## tetragonal GaNaSi (P4/nmm)
linear response in PBEsol results
electron-phonon coupling strength: 0.48

## cubic BaPt4Sb12 (Im-3)
r²SCAN results
ΔHf: -0.41 eV/atom